First-principles data

compound	symmetry	theory	result
Cu5Si	Cmmm	DFT (r2SCAN)	principal component of the electric field gradient at the silicon site -0.25 ×10²¹ V/m²; ηQ(Si) 0.44
In2YCsBr6	R3	r²SCAN+rVV10	ΔHf -1.53 eV per atom
ZrInBa2S5	Cmc2_1	r²SCAN+rVV10	magnetic moment per atom 0.00 μ_B/atom
HgAg2Br3Cl	Cm	r²SCAN+rVV10	occupation n_4d per Ag atom 9.9; Ag 4d-band center vs. VBM (occupied states) -2.35 eV; occupation n_5d per Hg atom 10; Hg 5d-band center vs. VBM (occupied states) -6.38 eV; occupation n_4p per Br atom 5.5; Br 4p-band center vs. VBM (occupied states) -2.62 eV
Cs2PdTeS	Imm2	r²SCAN+rVV10	principal component of the electric field gradient at the sulfur site -8.77 ×10²¹ V/m²; ηQ(S) 0.23; magnitude of the S quadrupole coupling constant 14.7 MHz; highest zero-field quadrupole resonance frequency of the S nuclei 7.42 MHz
HfSrO3	P4mm	DFT (r2SCAN)	principal component of the electric field gradient at the strontium site 0.096 ×10²¹ V/m²; ηQ(Sr) 0.00; magnitude of the Sr quadrupole coupling constant 0.707 MHz; highest zero-field quadrupole resonance frequency of the Sr nuclei 0.118 MHz; principal component of the electric field gradient at the hafnium site 0.082 ×10²¹ V/m²; ηQ(Hf) 0.00
FeAgCaF6	P4_2nm	r²SCAN+U	average QTAIM atomic volume of Ag 19.9 Å3; average QTAIM atomic volume of Ca 12.1 Å3; average QTAIM atomic volume of Fe 7.3 Å3; average QTAIM atomic volume of F 15.5 Å3
Hf2ZrZn6	P6/mmm	DFT (r2SCAN)	plasma energy ħω_p 4.43 eV; square root of the mean-square Fermi velocity 4.53 ×10⁵ m/s; ρλ 12.0 ×10⁻¹⁶ Ω m²; lowest plasma frequency ωp 4.34 eV; Drude plasma energy (maximum over directions) 4.60 eV; best-axis ρλ 10.6 ×10⁻¹⁶ Ω m²
Pt2RhLa4	C2/m	DFT (r2SCAN)	elastic constant C11 57.4 GPa; elastic constant C12 37.6 GPa; elastic constant C13 30.0 GPa; elastic constant C22 84.8 GPa; elastic constant C23 41.2 GPa; elastic constant C33 76.9 GPa
Ba2CaYSe4	P2/m	r²SCAN+rVV10	real relative permittivity (n² − k²) at 633 nm 3.0; imaginary part of the dielectric function at 633 nm 0.37
MnMg2LaN4	Pmn2_1	r²SCAN shifted to the HSE06 gap	n(0) 2.55; high-frequency relative permittivity 6.52; real part of the complex refractive index at 589 nm 2.94; Δn(λ → ∞) 0.060; Δn(589 nm) 0.093; absorption threshold for vertical transitions at α = 1 μm⁻¹ 2.14 eV
MgBa	Pm-3m	DFT (r2SCAN)	ΔHf -0.05 eV per atom